DFT results

## CeGe2O6 (C2/c)
HSE06 results
calculated band gap: 3.96 eV

## monoclinic CaGe2O5
r²SCAN results
remark: elastically unstable
density: 4.83 g/cm³
experiment: CaGe2O5 (phase not stated): density 4.86 g/cm³

## RbTlMoO4 (P21/m)
r2SCAN shifted to the HSE06 gap results
refractive index at 589 nm (nearly perpendicular to the bc plane): 1.99
refractive index at 589 nm (along b): 2.00
refractive index at 589 nm (at 9° from c): 2.03

## Ag2Cr2PS6 (#12)
r2SCAN shifted to the HSE06 gap results
refractive index at long wavelengths: 3.17
electronic permittivity: 10.0
refractive index at 589 nm: 3.52
birefringence at long wavelengths: 0.343
birefringence at 589 nm: 0.758
onset of direct absorption at 1 per μm: 1.16 eV

## CuIn2GeO6 (#1)
r²SCAN results
net moment: 0.00 μB/atom

## Ba3Ag4Ge4 (#71)
r²SCAN results
interband ε2 (0.5 eV): 40
interband ε2 (0.75 eV): 27
interband ε2 (1 eV): 19
interband ε2 (1.25 eV): 15
interband ε2 (1.5 eV): 11
interband ε2 (2 eV): 11

## YTiRuSi2 (#119)
r²SCAN results
interband ε2 (3 eV): 17
interband ε2 (5 eV): 7.5

## Sc3Au4In (P4/mmm)
r²SCAN results
field gradient Vzz (In): 5.92 ×10²¹ V/m²
field gradient's asymmetry (In): 0.00
quadrupole coupling size (In): 111 MHz
highest NQR line (In): 18.4 MHz